DFT results

MS1 predicts that monoclinic CdSbBr in P2_1/m has a computed band gap of 0.98 eV.
HSEsol gives monoclinic In6NbSbTe4 in C2/m an atomic volume of 27.5 Å³/atom.
DFT-HSE06 gives La3P2S in Immm an atomic volume of 26.8 Å³/atom.
As measured, CaO (phase not stated) has a smallest direct gap of 6.88 eV (2 K, at X). DFT (LDA) predicts that CaO in P63/mmc has a computed E_g^dir of 3.362 eV.
DFT-r2SCAN gives trigonal KPtO6I in P312 (biaxial ε_∥ = -0.75%, (11-20) plane) a lattice strain perpendicular to the (11-20) planes of 0.494 %.
r2SCAN+rVV10 gives monoclinic Ca2ZnNi2 in C2/m a near-Fermi-level density of states (DOS, window half-width ≈ 0.4 eV) of 0.527 states/eV per atom.
In experiments on ZrSi2 (orthorhombic, Cmcm), the density is 4.88 g/cm³ (theoretical density). DFT-r2SCAN predicts that monoclinic zirconium disilicide in P2_1/m has a lattice parameter along the a axis of 3.688 angstrom, a unit-cell parameter b of 3.668 angstrom, a length of lattice vector c of 7.654 angstrom, a mass density of 4.870 g/cc, an average nearest-neighbour interatomic distance of 2.570 angstrom and a mean nearest-neighbour (NN) distance of silicon for a coordination number of 8 of 2.708 angstrom.
DFT-HSE06 gives cubic Ni2SnO4 in Fd-3m (remark: not the ground state) a frequency of the highest optical mode at Γ in the computed cell of 717.6 cm^-1 and a largest single-site spin moment (m_max) of 1.742 μB.
MACE-MPA-0 (machine-learned potential) predicts that Zn6SSe2Te3 in Pm has a Hill shear modulus of 22.71 GPa, a Young's modulus (Voigt–Reuss–Hill average) of 59.09 GPa, a Poisson's ratio from the Hill-averaged bulk and shear moduli of 0.301, a longitudinal sound velocity v_l (polycrystalline) of 3.938 km s⁻¹, a speed of sound (shear waves, polycrystal) of 2.101 km s⁻¹ and a θ_D^el of 236.0 K.
SOGGA gives rhombohedral YInSe2 in R-3m (remark: doubtful: the gap is so narrow that the bands may be inverted) an electron band mass of 0.56 m_e.
MACE-MPA-0 (machine-learned potential) gives cubic PtCoSi in F-43m an atomic volume of 13.9 Å³/atom.
r2SCAN+rVV10 predicts that trigonal ordered PbS0.5SeTe0.5 in P3m1 has a computed band gap of 0.00 eV.
DFT (LDA) predicts that monoclinic MgSn2 in C2/c (remark: doubtful: it includes the strain energy of another functional's geometry) has a formation energy from the elements of 0.00 eV/atom.
PBEsol+DMFT gives Ni8Sn in I4/mmm (+1.5% biaxial strain in the (001) plane) a computed band gap of 0.00 eV.
HSE03 predicts that cubic Zr3ZnC in Pm-3m has a computed band gap of 0.00 eV.
DFT-r2SCAN predicts that orthorhombic RbMgAuS2 in Cmme (remark: without LO-TO splitting) has a highest Γ-point phonon frequency of 376 cm^-1.
optB88-vdW gives α-tin selenide (remark: without LO-TO splitting) a highest Γ-point phonon frequency of 173 cm^-1.
DFT-r2SCAN gives MgCd2PbSSe3 in Pm (on the lattice of MgCd2HgSSe3) (remark: doubtful) a computed E_g^dir of 2.113 eV.
DFT-r2SCAN gives Ga4SnSb2Te in I-42m (at 8 GPa) a lattice parameter along the a axis of 5.916 angstrom, a length of lattice vector c of 11.88 angstrom, a mass density of 6.143 g/cc, an average nearest-neighbour interatomic distance of 2.543 angstrom, a minimum distance from Te to its nearest neighbors of 2.624 angstrom and a maximum distance from Te to its first-shell neighbors of 2.624 angstrom.
mBJ predicts that rhombohedral PbSnSSe in R3m has a computed E_g^dir of 0.448 eV.
revTPSS predicts that cubic Li3PTe4 in P-43m has a formation energy from the elements of -0.49 eV/atom.
EV93 predicts that cubic Fr2MoCuI6 in Fm-3m (remark: not the ground state) has an electron band mass of 0.28 m_e.
HISS gives Ag4CuSi in P4/mmm a near-Fermi-level density of states (DOS, window half-width ≈ 0.2 eV) of 0.243 states/eV per atom.
Experiment gives Sr2SiO4 (phase not stated) a formation enthalpy of -2304.5 kJ/mol (298 K). TM gives tetragonal strontium orthosilicate in I4/mmm a formation energy from the elements of -2.98 eV/atom.